Simulation summary

| Compound | Space group | Functional | E_f [eV atom⁻¹] |
|---|---|---|---|
| ordered Ta0.5Nb0.5Te4 | P422, #89 | PET-OMat-S (machine-learned potential) | -0.30 |